Simulation summary

## GaSc2Y3N6 (space group Cm), neutral antisite gallium on the scandium sublattice (site 1 of 2), 36-atom cell, from the pure elements
HSE06 results
E_f: 4.40 eV

## Cs2KRbTe6 (space group Cm)
MS2 results
remark: doubtful
hole eff. mass (directional harmonic avg.): 1.063 m_e

## (110)-oriented GaIr2W surface (space group P4/mmm), 10.0 Å film
LDA results
remark: doubtful: it includes the strain energy of another functional's geometry
specific surface energy: 3.14 J m-2

## chalcopyrite-type BeSiP2
HSE06 results
formation enthalpy: -0.46 eV atom⁻¹

## ilmenite nickel(II) titanate
GW (G0W0@r2SCAN) results
remark: not the ground state
computed largest energy gap near the Fermi level: 3.795 eV
computed HOMO-LUMO gap: 3.795 eV

## Mg4Ir2GeSi (space group P-6m2)
r²SCAN results
lattice parameter along the a axis: 4.219 Å
lattice constant c: 8.790 Å
density: 7.137 g cm⁻³
mean nearest-neighbour distance: 2.637 Å
smallest interatomic separation: 2.436 Å

## Rh4NiZn (space group C2/m), (100) surface, 13.0 Å film
LDA results
electronic density of states near the Fermi level (within about 0.2 eV): 1.623 states/eV per atom

## HgSnS2 (space group P-1)
r²SCAN results
formation enthalpy: -0.31 eV atom⁻¹